Task: estimate the Boltzmann equation in r²SCAN+rVV10 result for ordered W0.875Mo0.125Se2 (space group P-6m2).
Answer: average frequency-normalised phonon linewidth at room temperature (Boltzmann transport, r2SCAN) 0.20 % and direction-averaged lattice thermal conductivity κL at room temperature from dispersion-corrected r2SCAN 32.4 W/m·K

Q: What does r2SCAN give for Cu3PSe3S (space group Cm)?
A: The modulus of rigidity is 32 GPa and the Young modulus is 83 GPa.

Task: estimate the r²SCAN+rVV10 result for Bi5LaO9 (space group Cm).
Answer: calculated minimum direct band gap 1.49 eV

Task: estimate the r²SCAN, with independent particles result for NiTbSb2 (space group P4/nmm).
Answer: k_film(193 nm) 2.27, n (film, λ = 193 nm) 1.52 and thickness for OD 3 at 193 nm 48 nm

Q: What does Boltzmann equation in PET-OMat, on a structure that the potential relaxed and DFT didn't give for Gd2ReO5 (space group P4/n) (temperature: 300) (remark: without scattering by spins)?
A: The mean phonon thermal conductivity κph at room temperature from the Peierls-Boltzmann equation with a learned interatomic potential is 1.96 W/m·K, the largest eigenvalue of the κl tensor at room temperature (MLIP + BTE) is 2.36 W/m·K, the κL along the lowest-κ direction at room temperature (MLIP, BTE) is 1.76 W/m·K, the κL anisotropy (max/min) at room temperature from the phonon BTE with an ML potential is 1.33, the κL,avg (300 K, isotopically pure, BTE, MLIP) is 1.97 W/m·K and the lattice contribution to the a-axis thermal conductivity at room temperature (MLFF + BTE) is 1.76 W/m·K.

Task: estimate the r²SCAN+U result for CoMgO2 (space group P4/mmm) (temperature: 300).
Answer: Γ_4ph/Γ_total of heat-carrying phonons at room temperature (r2SCAN+U, BTE) 7.5 %, mean free path at which the normalized cumulative κph reaches 0.5 at room temperature in r²SCAN+U BTE calculations 55.2 nm and r2SCAN+U isotope effect P = κ_pure/κ_nat − 1 on the lattice thermal conductivity at room temperature 3.3 %

Q: What does r²SCAN+rVV10, for the best-conducting or the mean polarisation give for In2RhLa (space group Cmcm) (remark: above a zero of ε1 at 1.11 eV that is too damped to count)?
A: The lowest plasmon energy ħω_p (highest-conductivity or averaged polarization) is 12.65 eV.

Q: What does r2SCAN give for Na2MgGeTe4 (space group I-42m)?
A: The ΔEf is -0.73 eV atom⁻¹.